InGaZnO4 quenched into the amorphous state at 270 K ps⁻¹, Ga atom (bonded to 4 O; to 5 O without the defect; 3.21 Å from the defect) at interstitial H (charge -1; as a hydroxyl; nearest metals Ga at 2.6 Å, Zn at 2.6 Å, Ga at 2.7 Å, Zn at 2.7 Å and In at 3.0 Å) / r²SCAN (remark: not checked against measurements; a learned potential made the glass; it may ionize in a larger cell; metals trap two of the electrons, and in HSE06 such forms are almost never as stable as charge +1; includes a lasting rearrangement of the glass; without the cell's charged background, about 0.2 eV higher per unit of positive charge; with the core hole its sign may differ) / initial-state Ga 1s binding-energy shift (relative to its element's mean in the defect-free film) 0.46 eV / initial-state Ga 1s binding-energy shift (relative to the same atom without the defect) 0.41 eV